First-principles data

We ran DFT (r2SCAN) on trigonal Sr3Ga3Ge2TaO14 (P321, trigonal) and found that its 298 K rms displacement ⟨u_c²⟩^(1/2) of strontium atoms is 0.085 Å, its √⟨u_⊥c²⟩ of Sr at 298 K is 0.089 Å, its 298 K rms displacement ⟨u_c²⟩^(1/2) of gallium atoms is 0.071 Å, its √⟨u_⊥c²⟩ of Ga at 298 K is 0.077 Å, its 298 K rms displacement ⟨u_c²⟩^(1/2) of germanium atoms is 0.072 Å and its √⟨u_⊥c²⟩ of Ge at 298 K is 0.075 Å.
When AgTaS3 (Cmcm) is calculated with r2SCAN+SOC (remark: The undoped crystal's own electrons and holes change the coefficient by 10 μV/K or more up to 10¹⁹ per cm³ at 300 K, up to 10²⁰ at 600 K and up to 10²⁰ at 900 K, and the second set's often at heavier doping and lower temperature too. Those values hang on the gap, and on giving electrons and holes the same relaxation time. r2SCAN usually makes a gap too narrow. HSE06 gives these bands a gap of 0.41 eV), the Seebeck coefficient at zero doping and T = 300 K is 29 μV K⁻¹, the Seebeck coefficient at zero doping and T = 600 K is 28 μV K⁻¹ and the Seebeck coefficient at zero doping and T = 900 K is 27 μV K⁻¹.
We ran DFT (r2SCAN) on hexagonal Ti3AlC2 (titanium aluminum carbide 312) (P6_3/mmc, hexagonal) and found that its plasma frequency along the a axis is 3.9 eV and its plasma energy along the c axis is 1.6 eV.
When orthorhombic Ba2Ag2ZnO2Se2 (Cmce, orthorhombic) is calculated with DFT (r2SCAN), the shortest Zn–O bond length is 1.85 Å, the shortest Ag–Se bond length is 2.76 Å and the shortest Ba–O bond length is 2.78 Å.